monoclinic DyY₃S₆ [P2₁/m, no. 11] by the study of doping limits (r2SCAN+rVV10, against HSE06's band edges) → p-type doping limit above the valence-band top 0.07 eV, n-type doping limit below the conduction-band bottom -1.57 eV
cubic LiCu₃HfS₄ [P4̄3m, no. 215] by the study of doping limits (r2SCAN, against HSE06's band edges) → p-type doping limit above the valence-band top 0.41 eV, n-type doping limit below the conduction-band bottom 1.59 eV
tetragonal KTlInAlTe₄ [P4/nbm, no. 125] by the study of doping limits (r2SCAN+rVV10, against HSE06's band edges) → p-type doping limit above the valence-band top -0.21 eV, n-type doping limit below the conduction-band bottom -0.27 eV
cadmium gallate spinel by the study of doping limits (r2SCAN, against HSE06's band edges) → p-type doping limit above the valence-band top 2.52 eV, n-type doping limit below the conduction-band bottom -0.56 eV
rhombohedral BiAlO₃ [R3c, no. 161] by the study of doping limits (r2SCAN, against HSE06's band edges) → p-type doping limit above the valence-band top 1.01 eV, n-type doping limit below the conduction-band bottom 1.17 eV
tetragonal ordered Sn₀.₁₂₅Ge₀.₆₂₅Si₀.₂₅ [I4̄, no. 82] by the study of doping limits (r2SCAN, against HSE06's band edges) → p-type doping limit above the valence-band top -1.45 eV, n-type doping limit below the conduction-band bottom -0.55 eV
SrAgTiTaO6 [R3] by the study of doping limits (r2SCAN, against HSE06's band edges) → p-type doping limit above the valence-band top 1.76 eV, n-type doping limit below the conduction-band bottom 1.88 eV
rhombohedral ordered GeSe₀.₅S₀.₅ [R3m, no. 160] by the study of doping limits (r2SCAN+rVV10, against HSE06's band edges) → p-type doping limit above the valence-band top -1.42 eV, n-type doping limit below the conduction-band bottom 0.55 eV
hexagonal silver aluminum oxide (AgAlO₂) [P6₃/mmc, no. 194] by the study of doping limits (r2SCAN, against HSE06's band edges) → p-type doping limit above the valence-band top -0.63 eV, n-type doping limit below the conduction-band bottom 0.55 eV
monoclinic La₂AgSbO₆ [P2₁/c, no. 14] by the study of doping limits (r2SCAN, against HSE06's band edges) → p-type doping limit above the valence-band top 0.53 eV, n-type doping limit below the conduction-band bottom 2.12 eV
orthorhombic Zn₃MoN₄ [Pmn2₁, no. 31] by the study of doping limits (r2SCAN, against HSE06's band edges) → p-type doping limit above the valence-band top 0.99 eV, n-type doping limit below the conduction-band bottom 0.05 eV, higher doping limit 0.99 eV
rhombohedral Rb₇Er₆IrS₁₄ [R3̄, no. 148] by the study of doping limits (r2SCAN, against HSE06's band edges) → p-type doping limit above the valence-band top -0.41 eV, n-type doping limit below the conduction-band bottom 1.03 eV